First-principles data

intermetallic VPd₂Cu in P4/mmm
functional: BLYP
theoretical band gap: 0.00 eV